When Tl2U2O7 in Imma is calculated with r2SCAN, the cell volume per atom is 17.6 Å³/atom. We ran r2SCAN on monoclinic Mg7Al22O40 in C2 and found that its cell volume per atom is 9.4 Å³/atom. When tetragonal Mg2HfZrIr4 in P4/mmm is calculated with r²SCANh, the cell volume per atom is 16.0 Å³/atom. We ran r2SCAN on Fe2Co2NiAl5 in P4/mmm and found that its cell volume per atom is 11.9 Å³/atom.